{"formula": "TiB2 (titanium boride)", "sg": "No. 191", "case": "beryllium diffusion by exchange with a vacancy, Ti-site species + V_Ti pair, chemical-potential range cut off by elemental precipitation or spontaneous vacancies, stability against other compounds not imposed", "xc": "PBEsol on r2SCAN geometries", "remark": "the same calculation in r2SCAN missed its lab check; may not be converged with the cell's size; diffusion in real samples may be far faster", "Q with thermal equilibrium vacancies (Ti-rich limit) [eV]": 10.54, "Q with thermal equilibrium vacancies (B-rich limit) [eV]": 7.15}
{"formula": "intermetallic Ni2Al3", "sg": "No. 164", "case": "indium diffusion by exchange with a vacancy, Al-site species + V_Al pair, chemical-potential range cut off by elemental precipitation or spontaneous vacancies, stability against other compounds not imposed", "xc": "RPBE on r2SCAN geometries", "remark": "the same calculation in r2SCAN missed its lab check; an upper bound; diffusion in real samples may be far faster", "Q with thermal equilibrium vacancies (Ni-rich limit) [eV]": 2.41, "Q with thermal equilibrium vacancies (Al-rich limit) [eV]": 3.40}
{"formula": "HfB2", "sg": "P6/mmm", "case": "Li migration by the vacancy mechanism, on Hf's site, paired with a vacancy of Hf, rich limits set by the pure elements or spontaneous vacancies, ignoring other compounds", "xc": "r2SCAN", "remark": "this method missed its lab check; may not be converged with the cell's size; diffusion in real samples may be far faster", "Q with thermal equilibrium vacancies (Hf-rich limit) [eV]": 10.14, "Q with thermal equilibrium vacancies (B-rich limit) [eV]": 6.93}
{"formula": "TiAlN2 (titanium aluminum nitride)", "sg": "No. 141", "case": "palladium diffusion by exchange with a vacancy, alloy with ordered site occupancy, diffusing atom at a N lattice site, forming a pair with a missing N atom", "xc": "optB86b-vdW on r2SCAN geometries", "remark": "the same calculation in r2SCAN missed its lab check; diffusion in real samples may be far faster", "Ea for diffusion, equilibrium cv, vs. N2 [eV]": 6.53}
{"formula": "Os", "sg": "P63/mmc", "case": "Pt migration by the vacancy mechanism, on Os's site, paired with a vacancy of Os", "xc": "RPBE on r2SCAN geometries", "remark": "the same calculation in r2SCAN missed its lab check on differences between solutes", "activation energy of diffusion with equilibrium vacancies [eV]": 5.69, "activation energy for diffusion with a frozen-in vacancy concentration [eV]": 2.62}
{"formula": "Nb2N (niobium nitride)", "sg": "No. 162", "case": "osmium diffusion by exchange with a vacancy, Nb-site species + V_Nb pair, chemical-potential range cut off by elemental precipitation or spontaneous vacancies, stability against other compounds not imposed", "xc": "optB86b-vdW on r2SCAN geometries", "remark": "the same calculation in r2SCAN missed its lab check; diffusion in real samples may be far faster", "Q with thermal equilibrium vacancies (Nb-rich limit) [eV]": 5.69, "Q with thermal equilibrium vacancies (N-rich limit) [eV]": 4.11}
{"formula": "RhSi (rhodium silicide)", "sg": "No. 62", "case": "tantalum diffusion by exchange with a vacancy, Rh sublattice, paired with V_Rh, lattice parameters b < a < c, rich limits at the elemental references or the onset of spontaneous vacancy formation, other compounds not considered", "xc": "PBEsol on r2SCAN geometries", "remark": "the same calculation in r2SCAN missed its lab check; may not be converged with the cell's size; an upper bound; diffusion in real samples may be far faster", "Q with thermal equilibrium vacancies (Rh-rich limit) [eV]": 5.36, "Q with thermal equilibrium vacancies (Si-rich limit) [eV]": 3.59}
{"formula": "RuSi", "sg": "Pm-3m", "case": "Be migration by the vacancy mechanism, on Si's site, paired with a vacancy of Si, rich limits set by the pure elements or spontaneous vacancies, ignoring other compounds", "xc": "optB86b-vdW on r2SCAN geometries", "remark": "the same calculation in r2SCAN missed its lab check; may not be converged with the cell's size; diffusion in real samples may be far faster", "Q with thermal equilibrium vacancies (Ru-rich limit) [eV]": 2.11, "Q with thermal equilibrium vacancies (Si-rich limit) [eV]": 2.71}
{"formula": "Ru2Al3", "sg": "I4/mmm", "case": "Re migration by the vacancy mechanism, on Ru's site, paired with a vacancy of Ru, rich limits set by the pure elements or spontaneous vacancies, ignoring other compounds", "xc": "r2SCAN", "remark": "this method missed its lab check; diffusion in real samples may be far faster", "Q with thermal equilibrium vacancies (Ru-rich limit) [eV]": 5.48, "Q with thermal equilibrium vacancies (Al-rich limit) [eV]": 3.56}
{"formula": "Ti2AlN (titanium aluminum nitride)", "sg": "No. 194", "case": "yttrium diffusion by exchange with a vacancy, substituting for Al, as a complex with a vacant Al site", "xc": "r2SCAN", "remark": "this method missed its lab check; an upper bound; diffusion in real samples may be far faster", "activation energy of diffusion with equilibrium vacancies, referenced to bulk Al [eV]": 3.69}
{"formula": "Nb4N3 (niobium nitride)", "sg": "No. 139", "case": "germanium diffusion by exchange with a vacancy, Nb-site species + V_Nb pair, chemical-potential range cut off by elemental precipitation or spontaneous vacancies, stability against other compounds not imposed", "xc": "r2SCAN", "remark": "this method missed its lab check; diffusion in real samples may be far faster", "Q with thermal equilibrium vacancies (Nb-rich limit) [eV]": 4.83, "Q with thermal equilibrium vacancies (N-rich limit) [eV]": 3.20}
{"formula": "intermetallic RuTi", "sg": "No. 221", "case": "niobium diffusion by exchange with a vacancy, Ru-site species + V_Ru pair, chemical-potential range cut off by elemental precipitation or spontaneous vacancies, stability against other compounds not imposed", "xc": "PBEsol on r2SCAN geometries", "remark": "the same calculation in r2SCAN missed its lab check; a structure wasn't relaxed in its final electronic state; an upper bound; diffusion in real samples may be far faster", "Q with thermal equilibrium vacancies (Ru-rich limit) [eV]": 6.88, "Q with thermal equilibrium vacancies (Ti-rich limit) [eV]": 5.37}
{"formula": "NbN (niobium nitride)", "sg": "No. 187", "case": "germanium diffusion by exchange with a vacancy, Nb-site species + V_Nb pair, chemical-potential range cut off by elemental precipitation or spontaneous vacancies, stability against other compounds not imposed", "xc": "PBEsol on r2SCAN geometries", "remark": "the same calculation in r2SCAN missed its lab check; diffusion in real samples may be far faster", "Q with thermal equilibrium vacancies (Nb-rich limit) [eV]": 5.99, "Q with thermal equilibrium vacancies (N-rich limit) [eV]": 3.32}
{"formula": "NbSi2", "sg": "P6222", "case": "Ge migration by the vacancy mechanism, on Si's site, paired with a vacancy of Si, rich limits set by the pure elements or spontaneous vacancies, ignoring other compounds", "xc": "r2SCAN", "remark": "this method missed its lab check; diffusion in real samples may be far faster", "Q with thermal equilibrium vacancies (Nb-rich limit) [eV]": 2.28, "Q with thermal equilibrium vacancies (Si-rich limit) [eV]": 3.08}
{"formula": "WSi2 (tungsten silicide)", "sg": "No. 139", "case": "vanadium diffusion by exchange with a vacancy, W-site species + V_W pair, chemical-potential range cut off by elemental precipitation or spontaneous vacancies, stability against other compounds not imposed", "xc": "PBEsol on r2SCAN geometries", "remark": "the same calculation in r2SCAN missed its lab check; may not be converged with the cell's size; an upper bound; diffusion in real samples may be far faster", "Q with thermal equilibrium vacancies (W-rich limit) [eV]": 9.99, "Q with thermal equilibrium vacancies (Si-rich limit) [eV]": 8.65}
{"formula": "VN (vanadium nitride)", "sg": "No. 187", "case": "rhodium diffusion by exchange with a vacancy, at a V lattice site with a paired V vacancy, rich limits bounded by the pure elements or by spontaneously forming vacancies, no competing compounds included", "xc": "PBEsol on r2SCAN geometries", "remark": "the same calculation in r2SCAN missed its lab check; diffusion in real samples may be far faster", "Q with thermal equilibrium vacancies (V-rich limit) [eV]": 7.17, "Q with thermal equilibrium vacancies (N-rich limit) [eV]": 4.42}